Computed values

| Crystal | Space group | Case | Functional | QP band gap Eg (G0W0/HSE06, with SOC) [eV] | CBM spin splitting (G0W0+SOC, HSE06 starting point) [eV] | HSE06+G0W0+SOC energy of the lowest empty d level relative to the conduction band minimum [eV] |
|---|---|---|---|---|---|---|
| manganese(II) aluminate spinel | Fd3̄m | start: HSE06 | spin-polarised G₀W₀@HSE06 (with PBEsol+U's spin-orbit coupling added) | 6.02 | 0.00 | 1.71 |
| Ni₆SiO₈ | Fm3̄m | start: HSE06 | spin-polarised G₀W₀@HSE06 (with PBEsol+U's spin-orbit coupling added) | 5.61 | 0.00 | 0.14 |
| MgFeO₂ | I4₁/a | start: HSE06 | spin-polarised G₀W₀@HSE06 (with PBEsol+U's spin-orbit coupling added) | 3.12 | 0.00 | 0.00 |
| AgNiF3 | R-3c | start: HSE06 | spin-polarised G₀W₀@HSE06 (with PBE+U's spin-orbit coupling added) | 5.72 | 0.00 | 2.84 |
| AgCoF₃ | P2₁/m | start: HSE06 | spin-polarised G₀W₀@HSE06 (with PBE+U's spin-orbit coupling added) | 4.41 | 0.00 | 2.56 |
| CdMnO₂ | C2/m | start: HSE06 | spin-polarised G₀W₀@HSE06 (with PBE+U's spin-orbit coupling added) | 1.76 | 0.00 | 4.68 |
| CdVF4 | P21/c | start: HSE06 | spin-polarised G₀W₀@HSE06 (with PBE+U's spin-orbit coupling added) | 3.24 | 0.08 | 3.99 |
| KZnCrO₃ | R3m | start: HSE06 | spin-polarised G₀W₀@HSE06 (with PBE+U's spin-orbit coupling added) | 4.81 | 0.10 | 0.50 |
| KCrSe₂ | R3̄m | start: HSE06 | spin-polarised G₀W₀@HSE06 (with PBE+U's spin-orbit coupling added) | 2.19 | 0.77 | 0.00 |
| delafossite silver chromium dioxide | - | start: HSE06 | spin-polarised G₀W₀@HSE06 (with PBE+U's spin-orbit coupling added) | 3.43 | 0.00 | 0.24 |
| Ag₃Ni₂F₇ | Cm | start: HSE06 | spin-polarised G₀W₀@HSE06 (with PBE+U's spin-orbit coupling added) | 4.57 | 0.00 | 2.51 |
| ZnVF₄ | I4₁md | start: HSE06 | spin-polarised G₀W₀@HSE06 (with PBE+U's spin-orbit coupling added) | 4.72 | 0.00 | 2.70 |
| manganese silicon nitride (MnSiN₂) | Pna2₁ | start: HSE06 | spin-polarised G₀W₀@HSE06 (with PBEsol+U's spin-orbit coupling added) | 4.28 | 0.00 | 0.51 |
| RbLiMnO₂ | I4̄m2 | start: HSE06 | spin-polarised G₀W₀@HSE06 (with PBE+U's spin-orbit coupling added) | 3.41 | 0.00 | 1.96 |
| CrSbO4 | Cmmm | start: HSE06 | spin-polarised G₀W₀@HSE06 (with PBE+U's spin-orbit coupling added) | 3.62 | 0.00 | 0.08 |
| BeFe₂(SO₄)F₄ | Amm2 | start: HSE06 | spin-polarised G₀W₀@HSE06 (with PBEsol+U's spin-orbit coupling added) | 6.76 | 0.00 | 0.00 |
| MnB₂O₄ | C2/c | start: HSE06 | spin-polarised G₀W₀@HSE06 (with PBEsol+U's spin-orbit coupling added) | 7.87 | 0.00 | 0.37 |